* trigonal PtSn2VS8 (space group P-3m1), FM state: r2SCAN+rVV10 magnetic moment 0.1 μB/atom
* rhombohedral manganese(III) oxide (space group R-3), (0001) in-plane biaxial strain of -3%, no out-of-plane cell relaxation: PBEsol magnetic moment 1.3 μB/atom
* cubic Ti2Ta (space group Fd-3m): r2SCAN magnetic moment 0.7 μB/atom
* monoclinic Mn5B2 (space group C2/c): HSE06 magnetic moment 2.4 μB/atom